Simulation summary

- NbMoS4 (P-6m2), +0.5% uniaxial strain along [1-100]: GFN1-xTB (tight binding) DOS near EF (about ±0.2 eV) 0.746 states/eV per atom, energy difference ΔE with respect to the unstrained lattice 0.190 meV atom⁻¹, uniaxial tensile stress (negative in compression) 0.580 GPa